Simulation summary

We ran MACE-MPA-0 (machine-learned potential) on a magnesium-on-indium substitution (Mg$_\text{In}$) (site 2 of 6) in In$_6$Ga$_2$As$_7$Sb (space group Cm) (1 in 18) and found that its substitutional energy is -0.49 eV. We ran DFT-HSE06 on a gallium-on-cobalt substitution (Ga$_\text{Co}$) (next to 10 Co and 2 Cu) in Co-Cu compound Co$_6$Cu (space group C2/m) (1 in 30) and found that its density of states within about 0.4 eV of the Fermi energy is 0.258 states/eV per atom, its spin polarization near E$_F$ is -25.04 %, its total spin moment m$_s$ of the cell is 54.8 μB and its maximum site-projected spin moment is 2.143 μB. When a carbon-on-nitrogen substitution (C$_\text{N}$) in rock salt yttrium nitride (1 in 16) is calculated with DFT (LDA) (remark: doubtful: the moment doesn't fit the electron count, so bands are partly filled on this k-mesh), the total spin moment m$_s$ of the cell is 0.772 μB and the maximum site-projected spin moment is 0.159 μB. We ran r2SCAN+D3(BJ) on a neutral W vacancy (site 3 of 3) in W3VS7Te (space group P3m1) (36-atom cell, from the pure elements) and found that its formation energy E$_f$ is 5.96 eV. When the (110) surface of Cs2RuCl6 (space group Fm-3m) (3.6 Å film) is calculated with AM05, the magnetic moment is 0.22 μ_B/atom. When the (10-10) surface of alpha-NiS (space group P63/mmc) (11.8 Å film) is calculated with DFT-r2SCAN, the work function Φ is 5.50 eV. When a carbon-on-boron substitution (C$_\text{B}$) in strontium iridium boride SrIr$_2$B$_2$ (space group Fddd) (1 in 12) is calculated with PET-OMat-S (machine-learned potential), the substitutional energy is 1.57 eV. We ran DFT-r2SCAN on a phosphorus-on-carbon substitution (P$_\text{C}$) (next to 2 Ta and 4 Ti) in titanium tantalum niobium carbide Ti$_2$TaNbC$_4$ (space group Pmmm) (1 in 16) and found that its substitutional energy is 1.36 eV. We ran DFT-r2SCAN on Heusler NdCu2In and found that its density of states within about 0.2 eV of the Fermi energy is 2.060 states/eV per atom, its mean magnitude of the group velocity on the Fermi surface is 1.424 10⁵ m/s, its spin polarization near E$_F$ is 68.79 % and its maximum site-projected spin moment is 2.978 μB. We ran DFT (LDA) on a (110)-oriented surface of indium tin selenide In$_2$SnSe (space group I$\bar{4}$2d) (6.7 Å film) (remark: doubtful: the gap is so narrow that the bands may be crossed or inverted) and found that its calculated band gap is 0.09 eV. When a scandium-on-lanthanum substitution (Sc$_\text{La}$) in orthorhombic lanthanum titanium trioxide (1 in 8) is calculated with DFT-r2SCAN, the substitutional energy is 1.47 eV. When Ag substituting for Pt in PtPd4InGe (space group P4/mmm) (1 in 4) is calculated with DFT-PBEsol, the substitutional energy is 0.00 eV.